Computed values

Calculations on In2Ag2Au3Si3 in Pm with r2SCAN meta-GGA yield an average distance from the Si site to the atoms in its nearest-neighbour shell of 2.960 Å.